First-principles data

Crystal, Space group, Method, Remark, Highest-frequency Γ mode without LO–TO splitting [1/cm]
B2PSb, #115, MACE-MPA-0 (machine-learned potential), without LO-TO splitting, 504